Computed values

PBE+D3(BJ) run on monoclinic ordered W0.75Mo0.25S2 (Pm, No. 6) finished: ⟨dNN⟩ (S site, 3-fold coordination) = 2.433 angstrom
DFT-r2SCAN run on monoclinic GeS2O6 (P21/c, No. 14) finished: ⟨dNN⟩ (S site, 3-fold coordination) = 1.549 angstrom
PBE+D3(BJ) run on monoclinic ordered Hf0.5Zr0.5TaS4 (P2/m, No. 10) finished: ⟨dNN⟩ (S site, 3-fold coordination) = 2.505 angstrom
DFT-PBEsol run on monoclinic ordered Zr0.5Ti0.5S2 (P2/c, No. 13) finished: ⟨dNN⟩ (S site, 3-fold coordination) = 2.460 angstrom